[HSE] Ca4Si2O7F2 (P21/c), interstitial F: ε(-1/+1) − E_v = 1.64 eV, E_c − ε(-1/+1) = 4.81 eV
[DD-RSH-CAM] CaMg₃SiN₄ (I4₁/a), C-on-N substitution (C_N), site 16f at 0.05 0.43 0.7: ε(0/+1) − E_v = 1.41 eV, E_c − ε(0/+1) = 2.95 eV, ε(-1/0) − E_v = 2.09 eV, E_c − ε(-1/0) = 2.27 eV
[HSE] CsAgHfTe3 (P21/m), Ba on Cs's site: ε(0/+1) − E_v = 0.73 eV, E_c − ε(0/+1) = 0.05 eV
[HSE] zircon-type HfSiO₄, N–Al defect pair (N_O–Al_Si) (remark: Al_Si–N_O(+4) has rearranged away from the named sites): ε(+3/+4) − E_v = 1.32 eV, E_c − ε(+3/+4) = 5.92 eV
[HSE] YSc3O6 (P21/m), Zr on Y's site (remark: further charges may be stable): ε(0/+1) − E_v = 3.96 eV, E_c − ε(0/+1) = 0.31 eV
[HSE] monoclinic AlNbO₄, Cl-on-O substitution (Cl_O), site 4i at 0.14 0 0.03: ε(0/+1) − E_v = 3.96 eV, E_c − ε(0/+1) = 1.16 eV
[DD-RSH-CAM] SrSi₇N₁₀ (Pc), N antisite on the Si site (N_Si), site 2a at 0.65 0.38 0.28 (remark: further charges may be stable): ε(0/+1) − E_v = 1.86 eV, E_c − ε(0/+1) = 4.48 eV, ε(-1/0) − E_v = 3.30 eV, E_c − ε(-1/0) = 3.03 eV, ε(-2/-1) − E_v = 4.17 eV, E_c − ε(-2/-1) = 2.16 eV
[HSE] Ba₂Y(CO₃)₂F₃ (Pbcn), Zr-on-Y substitution (Zr_Y) (remark: further charges may be stable): ε(0/+1) − E_v = 5.24 eV, E_c − ε(0/+1) = 2.12 eV, ε(-3/0) − E_v = 6.25 eV, E_c − ε(-3/0) = 1.12 eV